First-principles data

crystal & symmetry & functional & result \\
\hline
Cd5HgS2Se4 & P1, No. 1 & DFT-r2SCAN & Hg–neighbour distance averaged over the 4 closest atoms 2.632 Å \\
ordered Zn0.6Hg0.4Se0.4Te0.6 & Imm2, No. 44 & DFT-r2SCAN & Hg–neighbour distance averaged over the 4 closest atoms 2.782 Å \\
ordered Mg0.25Zn0.25Hg0.5Se0.25Te0.75 & Pmm2, No. 25 & DFT-PBEsol & Hg–neighbour distance averaged over the 4 closest atoms 2.775 Å \\
ordered Mg0.25Cd0.375Hg0.375Se0.25Te0.75 & P1, No. 1 & DFT-r2SCAN & Hg–neighbour distance averaged over the 4 closest atoms 2.805 Å \\
ordered Zn0.25Hg0.75S0.5Se0.5 & C2, No. 5 & DFT-PBEsol & Hg–neighbour distance averaged over the 4 closest atoms 2.603 Å; Zn–neighbour distance averaged over the 4 closest atoms 2.391 Å \\
ZnHg2In3P3S3 & Cm, No. 8 & DFT-HSE06 & Hg–neighbour distance averaged over the 4 closest atoms 2.605 Å; Zn–neighbour distance averaged over the 4 closest atoms 2.407 Å \\
Mg4Cd5HgTe10 & C222 & DFT-HSE06 & Hg–neighbour distance averaged over the 4 closest atoms 2.845 Å \\
ordered Mg0.25Zn0.25Hg0.5S0.25Te0.75 & Amm2, No. 38 & DFT-PBEsol & Hg–neighbour distance averaged over the 4 closest atoms 2.755 Å \\
HgAuCu4Sb2S8 & Amm2, No. 38 & DFT-r2SCAN & Hg–neighbour distance averaged over the 4 closest atoms 2.572 Å \\
ordered Cs2Cd0.5Hg0.5Te2 & I222, No. 23 & DFT-HSE06 & Hg–neighbour distance averaged over the 4 closest atoms 2.900 Å \\
Ag3CdHg2P3S12 & C2, No. 5 & DFT-r2SCAN & Hg–neighbour distance averaged over the 4 closest atoms 2.574 Å; Cd–neighbour distance averaged over the 4 closest atoms 2.551 Å \\
CdHg3Zn6S10 & Pm & DFT-PBEsol & Hg–neighbour distance averaged over the 4 closest atoms 2.509 Å; Cd–neighbour distance averaged over the 4 closest atoms 2.489 Å \\
Mg2Zn2SnHg3Te8 & C2, No. 5 & DFT-PBEsol & Hg–neighbour distance averaged over the 4 closest atoms 2.829 Å; Sn–neighbour distance averaged over the 4 closest atoms 3.027 Å \\
Cd2HgTe3 & Cmc21, No. 36 & DFT-r2SCAN & Hg–neighbour distance averaged over the 4 closest atoms 2.849 Å \\
ordered Cd0.25Zn0.125Hg0.625S0.25Te0.75 & Cm, No. 8 & DFT-r2SCAN & Hg–neighbour distance averaged over the 4 closest atoms 2.797 Å; Zn–neighbour distance averaged over the 4 closest atoms 2.598 Å \\
Hg3SSe2 & Cc, No. 9 & DFT-r2SCAN & Hg–neighbour distance averaged over the 4 closest atoms 2.645 Å \\
ordered Cd0.75Zn0.125Hg0.125S0.75Te0.25 & P1, No. 1 & DFT-HSE06 & Hg–neighbour distance averaged over the 4 closest atoms 2.652 Å \\
ordered Cd0.25Zn0.375Hg0.375S0.75Se0.25 & P1, No. 1 & DFT-PBEsol & Hg–neighbour distance averaged over the 4 closest atoms 2.574 Å \\
Zn3HgS2Se2 & C2 & DFT-PBEsol & Hg–neighbour distance averaged over the 4 closest atoms 2.585 Å; Zn–neighbour distance averaged over the 4 closest atoms 2.389 Å \\